First-principles data

formula & system & functional & remark & E_FS relative to neutral site + HF(g) [eV] \\
\hline
intact Si–O bond near the interface between SiO₂ and Si(001) & 0.7 Å into the amorphous SiO2 from interface 1, total charge 0, reaction: among the atoms of Si-O + HF, a step that breaks F-H and forms Si-F and O-H & HSE06 & one path at one site in one model; not checked against measurements & 0.70 \\
near-interface O vacancy in HfO₂/SiO₂/strained Si₀.₅Ge₀.₅(001) (in-plane lattice constant of Si) & 0.3 Å into the Si0.5Ge0.5 from interface 1, the upper (001) face of Si0.5Ge0.5 against SiO2, total charge 0, reaction: Si-Si + HF → Si-F + H-Si & r2SCAN+rVV10 & one path at one site in one model; an end point may not be fully relaxed; not checked against measurements & -0.63 \\
regular Al–O bond near the Al₂SiO₅/GaN(0001) interface & 1.4 Å into the amorphous Al2SiO5 from interface 1, the Ga face, (0001), of GaN against Al2SiO5, total charge 0, reaction: among the atoms of Al-O + HF, a step that breaks O-H, O-Al, O-Al, Al-F, Al-O and Al-F and forms O-H, Al-O, Al-F and Al-O & r2SCAN+rVV10 & one path at one site in one model; an end point may not be fully relaxed; the path dips below its end; not checked against measurements & 0.41 \\
a regular Hf-O bond near the interface of HfO2/nitrided SiO2 on Si(001) & 1.1 Å into the amorphous SiO2 from interface 2, the first interface of SiO2 with HfO2, total charge 0, reaction: Hf-O + HF → Hf-F + H-O & RPBE & one path at one site in one model; may include a change elsewhere in the stack; the end is hardly a minimum; not checked against measurements & 2.11 \\